detailed balance with unit sticking on rev-vdW-DF2 predicts that N(CH₃)₃ on Al-terminated RuAl(100) (remark: this method missed its lab check on binding energies) has a log₁₀ of the desorption rate coefficient in s⁻¹ at 200 °C of 7.2, a log₁₀ of the desorption rate coefficient in s⁻¹ at 300 °C of 8.8 and a log₁₀ of the desorption rate coefficient in s⁻¹ at 400 °C of 9.9.
detailed balance with unit sticking on optB88-vdW//rev-vdW-DF2 predicts that surface-bound CH₃Cl on (210)-oriented TiSi (silicon termination, axial lengths b < c < a) (remark: the same calculation in rev-vdW-DF2 missed its lab check on binding energies) has a log₁₀ of the desorption rate coefficient in s⁻¹ at 200 °C of 7.8, a log₁₀ of the desorption rate coefficient in s⁻¹ at 300 °C of 9.0 and a log₁₀ of the desorption rate coefficient in s⁻¹ at 400 °C of 9.9.